Calculated properties

Crystal, Space group, Case, Theory, Result
tetragonal Co2Rh4AsP2, "I4mm, No. 107", compare: mixture, BEEF-vdW, BEEF-vdW formation energy -0.487 eV atom⁻¹; BEEF-vdW ensemble standard deviation of the formation energy 0.098 eV atom⁻¹; ensemble error estimate for the energy with respect to the mixture of competing phases 22 meV/atom; proportion of ensemble members predicting it to be more stable than the competing-phase mixture 2 %
tetragonal La3Ni4Si4, "I4/mmm, No. 139", compare: mixture, BEEF-vdW, BEEF-vdW formation energy -0.709 eV atom⁻¹; BEEF-vdW ensemble standard deviation of the formation energy 0.089 eV atom⁻¹; ensemble error estimate for the energy with respect to the mixture of competing phases 32 meV/atom; proportion of ensemble members predicting it to be more stable than the competing-phase mixture 25 %
Tc2Al2GeSi, Pc, compare: mixture, BEEF-vdW, BEEF-vdW formation energy -0.489 eV atom⁻¹; BEEF-vdW ensemble standard deviation of the formation energy 0.109 eV atom⁻¹; ensemble error estimate for the energy with respect to the mixture of competing phases 15 meV/atom; proportion of ensemble members predicting it to be more stable than the competing-phase mixture 4 %
orthorhombic Si2(CN2)N2, "Aea2, No. 41", compare: mixture, BEEF-vdW, BEEF-vdW formation energy -0.607 eV atom⁻¹; BEEF-vdW ensemble standard deviation of the formation energy 0.121 eV atom⁻¹; ensemble error estimate for the energy with respect to the mixture of competing phases 20 meV/atom; proportion of ensemble members predicting it to be more stable than the competing-phase mixture 0.0 %
orthorhombic PtGe2, "Pnnm, No. 58", compare: mixture, BEEF-vdW, BEEF-vdW formation energy -0.275 eV atom⁻¹; BEEF-vdW ensemble standard deviation of the formation energy 0.115 eV atom⁻¹; ensemble error estimate for the energy with respect to the mixture of competing phases 30 meV/atom; proportion of ensemble members predicting it to be more stable than the competing-phase mixture 25 %
Tc3As7, Im-3m, compare: mixture, BEEF-vdW, BEEF-vdW formation energy -0.137 eV atom⁻¹; BEEF-vdW ensemble standard deviation of the formation energy 0.121 eV atom⁻¹; ensemble error estimate for the energy with respect to the mixture of competing phases 77 meV/atom; proportion of ensemble members predicting it to be more stable than the competing-phase mixture 54 %
AcMg2PdSi, I4/mmm, compare: elements, BEEF-vdW, BEEF-vdW formation energy -0.543 eV atom⁻¹; BEEF-vdW ensemble standard deviation of the formation energy 0.061 eV atom⁻¹
orthorhombic Mg3Cu2Sb3, "Imm2, No. 44", compare: unasked, BEEF-vdW, BEEF-vdW formation energy -0.240 eV atom⁻¹; BEEF-vdW ensemble standard deviation of the formation energy 0.119 eV atom⁻¹